Simulation summary

At the PBEsol0 level, BeCdSeTe (Pmm2) (uniaxial strain ε = +1% along [001]) shows a calculated E_gap of 2.4 eV. At the LAK level, KAsTe2 (R3m) shows an electron band mass of 0.15 m_0. According to PBEsol, BaAl3Si (I4mm) has a DOS near EF (about ±0.4 eV) of 0.387 states/eV per atom, a GH of 34.87 GPa, a modulus of elasticity (Hill average) of 87.54 GPa, an elastic stiffness c11 of 82.54 GPa, an elastic stiffness c12 of 38.11 GPa and an elastic stiffness c13 of 51.49 GPa. According to rVV10, NiAgC4N4 (Cmcm) (remark: doubtful: two programs disagree under rVV10) has a largest on-site spin moment of 0.503 Bohr magnetons. According to PBEsol, GeSnO3 (R-3c) has an atomic volume of 12 Å³/atom. According to PET-OMat-S (machine-learned potential), CaYCuZn (F-43m) has an E_form of -0.2 eV atom⁻¹. At the PBE0-1/3 level, Mg3CdTe4 (P-4m2) shows a lowest zone-center optical phonon frequency (negative if imaginary) of 39.14 1/cm. According to PBEsol+U, NaCuAsO4 (I-4) has a magnetization M of 0.1 Bohr magnetons per atom. According to r²SCAN, GeNbSi2C3Sn (Cm) (constrained to the GePbSi2C3Sn lattice) has a lowest zone-center optical phonon frequency (negative if imaginary) of 111.7 1/cm. At the rMGGAC level, Cs2ZrBr3Cl3 (P1) shows a calculated E_gap of 3.6 eV. According to r²SCAN, GaNbO4 (P2/c) has a GH of 83.57 GPa, a modulus of elasticity (Hill average) of 222.0 GPa, a ν_VRH of 0.329, a polycrystalline P-wave velocity of 7.450 km s⁻¹ and a S-wave velocity of the polycrystalline material of 3.765 km s⁻¹. At the SevenNet-0 (machine-learned potential) level, CaLa2Cd3 (P4/mmm) (constrained to the CaLa2Zn3 lattice) shows a lowest zone-center optical phonon frequency (negative if imaginary) of 48.87 1/cm. At the TASK level, KRhTe2 (P-3m1) shows a hole effective mass (harmonic mean over directions) of 0.980 m_0. According to HSE06, SrIrCuZn (R3m) (uniaxial strain ε = -1.5% along [1-100]) has a DOS near EF (about ±0.2 eV) of 0.342 states/eV per atom, an avg. Fermi velocity vF of 6.135 10⁵ m/s, a strain energy Es of 1.960 meV atom⁻¹ and an applied uniaxial stress (σ > 0 for tension) of -1.901 GPa. According to LDA, La2W4SiGe3C2 (I4mm) has a DOS near EF (about ±0.4 eV) of 0.478 states/eV per atom. At the HSEsol level, IrRhPt10 (I4/mmm) (pressurized to 3 GPa) shows a DOS near EF (about ±0.4 eV) of 1.073 states/eV per atom. At the SevenNet-0 (machine-learned potential) level, Sr2MnO3 (Immm) (uniaxial strain ε = -0.5% along [010]) shows a lowest zone-center optical phonon frequency (negative if imaginary) of 67.45 1/cm. At the PBEsol+DMFT level, LaNi2P2 (I4/mmm) (biaxial ε∥ = +2%, (001) plane) shows a largest paramagnetic-state d-shell local moment at long times of 0.043 Bohr magnetons, a largest instantaneous d-electron local moment of 0.983 Bohr magnetons and a m*/m_band of 1.188. According to EAM (force field), AuCd-type MoPt has an atomic volume of 16 Å³/atom. At the SOGGA11 level, Sn4GeSe5 (I4) (remark: doubtful: it includes the strain energy of another functional's geometry) shows an E_form of -0.3 eV atom⁻¹. According to LDA, Rb3AuI2 (Immm) has a S-wave velocity of the polycrystalline material of 1.150 km s⁻¹ and a θD from elastic constants of 109.8 K. According to HISS, HfZrZnIn (I4/mmm) has a DOS near EF (about ±0.4 eV) of 0.590 states/eV per atom and a formation energy referenced to the P4/mmm phases of Zr2ZnIn and Hf2ZnIn of -8.732 meV atom⁻¹. At the PBEsol level, Ca2NbO4 (I4/mmm) (remark: without LO-TO splitting) shows a highest optical phonon frequency at Γ of 686 1/cm. According to vdW-DF-cx, Nb2HgCl6 (C2/m) (remark: doubtful: it includes the strain energy of another functional's geometry) has an E_form of -1.2 eV atom⁻¹. At the r²SCAN level, Mn2SnSe4 (Cmmm) shows a magnetization M of 0.0 Bohr magnetons per atom. According to HSE06, TiNbMoZn (P4mm) (uniaxial strain ε = -1% along [001]) has a calculated E_gap of 0.0 eV. At the r²SCAN level, Be6TeO5 (P31m) shows an atomic volume of 9 Å³/atom. According to rVV10, Sb2Se2BrCl (Cm) has an electron band mass of 0.35 m_0. According to r²SCAN, In2Ga3Sb5 (I-4m2) has a ρ_calc of 5.554 g/cm^3, an average nearest-neighbor distance of 2.705 Å, a length of lattice vector a of 4.454 Å, a unit-cell edge length c of 31.57 Å and an average of the 4 shortest interatomic distances from the Sb site of 2.731 Å. At the r²SCAN level, Cd3HgZn2Se6 (Cm) shows a Hg–neighbour distance averaged over the 4 closest atoms of 2.648 Å and a Cd–neighbour distance averaged over the 4 closest atoms of 2.632 Å. According to TM, ZrTi3Cu4 (P4mm) has a DOS near EF (about ±0.2 eV) of 0.631 states/eV per atom. At the HSE06 level, CaMgPtGaO6 (R3) shows an E_form of -1.7 eV atom⁻¹.